Calculated properties

[DFT (PBEsol)] chalcopyrite cadmium silicon arsenide, +1% uniaxial strain along [001]: hole effective mass mh* harmonically averaged over directions = 0.105 m0, energy relative to the unstrained structure = 0.349 meV per atom, stress along the uniaxial loading direction (positive for tension) = 0.504 GPa
[DFT (PBEsol)] AlCa3N3 (space group Cmcm, no. 63) (remark: doubtful: the gap is so narrow that the bands may be inverted): hole effective mass mh* harmonically averaged over directions = 0.926 m0
[rVV10] C6Cl4S4 (space group P21/c) (remark: doubtful): hole effective mass mh* harmonically averaged over directions = 2.820 m0
[WC] hafnium germanate (space group Cmmm, no. 65): hole effective mass mh* harmonically averaged over directions = 1.663 m0
[r2SCAN meta-GGA] MgHgTe2 (space group C2/c): hole effective mass mh* harmonically averaged over directions = 0.624 m0, Hill-averaged shear modulus GH = 10.65 GPa, polycrystalline Young's modulus (Hill) = 26.75 GPa, polycrystalline Poisson's ratio ν (Hill average) = 0.256, polycrystalline longitudinal elastic wave velocity vl = 2.320 km/s
[HSE06 hybrid DFT] ordered LiCl0.5I0.25Br0.25 (space group I-4, no. 82) (remark: doubtful): hole effective mass mh* harmonically averaged over directions = 1.937 m0
[BEEF-vdW] ordered CdAl0.5In1.5S4 (space group R-3m, no. 166) (remark: doubtful): hole effective mass mh* harmonically averaged over directions = 1.283 m0
[MS-B86bl] Al2B3In3P8 (space group P222, no. 16): hole effective mass mh* harmonically averaged over directions = 0.270 m0
[DFT-LDA] HgKN3O6 (space group R3, no. 146) (remark: doubtful): hole effective mass mh* harmonically averaged over directions = 1.413 m0
[rev-vdW-DF2] tin(II) bromide (space group Pnma, no. 62), -3% uniaxial strain along [001]: hole effective mass mh* harmonically averaged over directions = 0.769 m0, energy relative to the unstrained structure = 1.119 meV per atom, stress along the uniaxial loading direction (positive for tension) = -0.402 GPa
[DFT (PBEsol)] MoO8Ta2 (space group Cmm2, no. 35), +0.8% biaxial strain in the (100) plane: hole effective mass mh* harmonically averaged over directions = 2.458 m0, energy relative to the unstrained structure = 2.079 meV per atom, mean biaxial stress (tension positive) = 3.188 GPa
[r2SCAN meta-GGA] α-PbO2-type germania (space group Pbcn, no. 60) (remark: doubtful): hole effective mass mh* harmonically averaged over directions = 0.899 m0
[r2SCAN meta-GGA] BiSb3SeTe5, sheet (remark: doubtful): hole effective mass mh* harmonically averaged over directions = 0.271 m0
[mBJ] AlCl2Ge8H19N2 (space group P2_1, no. 4) (remark: doubtful): hole effective mass mh* harmonically averaged over directions = 5.491 m0
[r2SCAN meta-GGA] AlB4N5 (space group I-4, no. 82), +3% uniaxial strain along [001], other dimensions held: hole effective mass mh* harmonically averaged over directions = 0.584 m0, energy relative to the unstrained structure = 11.31 meV per atom, stress along the uniaxial loading direction (positive for tension) = 18.50 GPa
[rVV10] C6H10N4O (space group P-1, no. 2), at 0.5 GPa (remark: doubtful: two programs disagree under rVV10): hole effective mass mh* harmonically averaged over directions = 5.769 m0
[DFT (PBEsol)] Br4CaRb2 (space group I4/mmm, no. 139): hole effective mass mh* harmonically averaged over directions = 1.946 m0, Hill-averaged shear modulus GH = 7.29 GPa, polycrystalline Young's modulus (Hill) = 19.08 GPa, elastic stiffness coefficient c11 = 38.19 GPa, elastic stiffness coefficient c12 = 4.05 GPa
[vdW-DF-cx] layered perovskite strontium orthotitanate: hole effective mass mh* harmonically averaged over directions = 1.447 m0
[DFT (PBEsol)] ZnSb2O6 (space group C2/m), at 15 GPa (remark: doubtful): hole effective mass mh* harmonically averaged over directions = 1.169 m0
[r2SCAN+rVV10] BaRhO6I (space group P312), at 15 GPa (remark: doubtful): hole effective mass mh* harmonically averaged over directions = 3.600 m0
[DFT (PBEsol)] Al2RuTi (space group F-43m, no. 216), +1.5% biaxial strain in the (111) plane: hole effective mass mh* harmonically averaged over directions = 0.623 m0, energy relative to the unstrained structure = 7.055 meV per atom, mean biaxial stress (tension positive) = 5.204 GPa
[DFT-LDA] Cl3CsLi2 (space group P-4m2, no. 115): hole effective mass mh* harmonically averaged over directions = 1.545 m0, Hill-averaged shear modulus GH = 11.85 GPa, polycrystalline Young's modulus (Hill) = 31.19 GPa, elastic stiffness coefficient c11 = 45.79 GPa, elastic stiffness coefficient c12 = 16.31 GPa
[HISS] C10H10Br2N2 (space group P-1, no. 2), at 1 GPa (remark: doubtful): hole effective mass mh* harmonically averaged over directions = 2.756 m0
[rVV10] arsenic pentachloride (space group P2_1/c, no. 14), on the lattice of SbCl5 (remark: doubtful): hole effective mass mh* harmonically averaged over directions = 4.918 m0